DFT results

CO2(a) → CO(a) + O(a) on the Ir(100) facet
functional: rev-vdW-DF2
C-O separation at the saddle point for the dissociating bond: 1.71 angstrom
magnitude of the imaginary vibrational wavenumber at the saddle point, slab kept rigid: 366 cm-1
transition-state net Bader charge of the adsorbate: -0.79 e
ZPE(TS) − ZPE(reactant state): -0.05 eV